SnO (space group Pmn2₁) ((010) biaxial strain, ε = -2%) was studied in r²SCAN+rVV10, where its ΔE vs. the undeformed cell equals 4.029 meV per atom and its average in-plane stress (tensile positive) equals -1.781 GPa.
Na₂NiO₂ (space group Immm) (+3% [100] uniaxial strain) was studied in GGA-PBEsol, where its ΔE vs. the undeformed cell equals 7.577 meV per atom and its uniaxial normal stress (compression negative) equals 6.625 GPa.
ordered CdSe₀.₅Te₀.₅ (space group R3m) ((0001) biaxial strain, ε = +2%) was studied in PBE+D3(BJ), where its ΔE vs. the undeformed cell equals 5.580 meV per atom and its average in-plane stress (tensile positive) equals 1.373 GPa.
stishovite (SiO₂) (shear strain of +4.5% between the [001] and [110] directions) was studied in SevenNet-l3i5 (machine-learned potential), where its ΔE vs. the undeformed cell equals 9.689 meV per atom and its stress in shear equals 8.555 GPa.
Ta2O5 (space group Cmmm) (-1% biaxial strain in the (001) plane) was studied in PET-OMat-S+D3(BJ) (machine-learned potential), where its ΔE vs. the undeformed cell equals 5.168 meV per atom and its average in-plane stress (tensile positive) equals -6.095 GPa.
GeS (space group R3m) ((0001) biaxial strain, ε = +1.5%) was studied in r²SCAN (remark: doubtful: it relaxed to a cell whose proportions differ from the given one's by over 8%), where its ΔE vs. the undeformed cell equals 2.092 meV per atom and its average in-plane stress (tensile positive) equals 1.154 GPa.
An atomically thin sheet of TaWS₄ (uniaxial ΔL/L_0 = +1.5% along the in-plane direction orthogonal to a shortest lattice vector) was studied in PET-OMAD-S (machine-learned potential), where its ΔE vs. the undeformed cell equals 2.128 meV per atom and its uniaxial stress (tension positive) equals 1.514 N/m.
BiSb₃SeTe₅ (space group Cm) ((100) biaxial strain, ε = -1.2%) was studied in MACE-MPA-0+D3(BJ) (machine-learned potential), where its ΔE vs. the undeformed cell equals 1.624 meV per atom and its average in-plane stress (tensile positive) equals -0.705 GPa.
Within SevenNet-0 (machine-learned potential), corundum-type In₂O₃ (+1% biaxial strain parallel to (101̄0), zero out-of-plane strain) is found to have a ΔE vs. the undeformed cell of 2.596 meV per atom and an average in-plane stress (tensile positive) of 3.082 GPa.
Cu₂InAlO₄ (space group P3̄m1) ((101̄0) biaxial strain, ε = -1.5%) was studied in SevenNet-l3i5 (machine-learned potential), where its ΔE vs. the undeformed cell equals 5.554 meV per atom and its average in-plane stress (tensile positive) equals -4.931 GPa.
Within PET-MAD-S 1.6 (machine-learned potential), Ru₃Ir (space group Pmm2) ((010) biaxial strain, ε = -0.75%) is found to have a ΔE vs. the undeformed cell of 2.712 meV per atom and an average in-plane stress (tensile positive) of -4.344 GPa.
Within MACE-MPA-0 (machine-learned potential), Co2NiSi6 (space group I4/mmm) (+1% uniaxial strain along [100]) is found to have a ΔE vs. the undeformed cell of 0.774 meV per atom and a uniaxial normal stress (compression negative) of 1.898 GPa.